At the r2SCAN+rVV10 and r2SCAN level, ZnInGaTe2Se2 (C2) shows a k²_max (thickness-shear mode) of 1.0 %, a largest effective e31 of a substrate-clamped film of 0.16 C m⁻² and a (e31,f²/ε)_max of 0.28 GPa.